DFT results

Within DFT-PBEsol, elpasolite Cs₂LiLaCl₆ (space group Fm3̄m) ([001]–[110] shear strain: +2.25%) is found to have an average nearest-neighbor distance of 2.802 Å, a shortest bond length from La to its first coordination sphere of 2.741 Å and a d_max from La to its first coordination shell of 2.741 Å.

Mn1 Se1 (space group R3̄m) (biaxial ε_∥ = +2%, (0001) plane) was studied in DFT (r2SCAN), where its magnetic moment per atom equals 0.00 μB/atom.